Calculated properties

Compound; Space group; System; Theory; Result
ZrMgN2; #62; -; DFT (r2SCAN); "energy above hull (E_hull) 41 meV/atom; atomisation energy per atom 5.81 eV per atom; theoretical density 4.49 g/cm3"
CrCoO4; #63; -; r2SCAN+U; orientation-averaged linear CTE (1000 K) 11.5 ×10⁻⁶ K⁻¹
SnCaTeO6; #149; -; DFT (r2SCAN); "maximum longitudinal piezoelectric coefficient e_33* 0.17 C m⁻²; maximum longitudinal piezoelectric strain coefficient 1.2 pC/N; maximum shear piezoelectric response d_shear 2.5 pC/N; magnitude of the hydrostatic piezoelectric coefficient d_h 0.0 pC/N; maximum g_33 over all directions 13.6 mV m/N; largest squared electromechanical coupling coefficient for thickness vibration 0.1 %"
FeB-type TiSi; -; -; DFT (r2SCAN); "EPC constant λ 0.12; percentage of the electron-phonon coupling constant λ from the three lowest branches 16 %; superconducting transition temperature 0.00 K; T_c (anisotropic) 0.00 K; electronic heat capacity coefficient renormalised by electron-phonon coupling 1.2 mJ/(K² mol of formula units); density of states at the Fermi level for both spins 0.23 per eV per atom"
V2La3N6; #139; -; DFT (r2SCAN); "La root mean square displacement (1D RMSD) at 298 K 0.065 Å; V root mean square displacement (1D RMSD) at 298 K 0.061 Å; N root mean square displacement (1D RMSD) at 298 K 0.077 Å"
BaSrMgP2; Cmc21; electrons; HSE06+SOC; "largest ratio of power factor to scattering time at 300 K with a thermopower of at least 100 μV/K in magnitude 3.5 ×10¹⁰ W/(m K² s); largest ratio of power factor to scattering time at 600 K with a thermopower of at least 100 μV/K in magnitude 9.7 ×10¹⁰ W/(m K² s); largest ratio of power factor to scattering time at 900 K with a thermopower of at least 100 μV/K in magnitude 22 ×10¹⁰ W/(m K² s)"
SnBi3Ag3S8; #166; -; DFT (r2SCAN); "maximum phonon frequency 278 cm^-1; average phonon wavenumber 140 cm^-1; T_D derived from the average phonon frequency 269 K; largest phonon DOS gap 0 cm^-1; zero-point vibrational energy (ZPVE) 26.0 meV/atom; constant-volume specific heat capacity at 298 K 0.269 J/(g K)"
BaSeO3; #11; -; DFT (r2SCAN); "vibrational Helmholtz free energy at 50 K 56 meV/atom; vibrational Helmholtz free energy at 100 K 53 meV/atom; vibrational Helmholtz free energy at 200 K 37 meV/atom; vibrational Helmholtz free energy at 298 K 13 meV/atom; vibrational Helmholtz free energy at 600 K -98 meV/atom; vibrational Helmholtz free energy at 1000 K -301 meV/atom"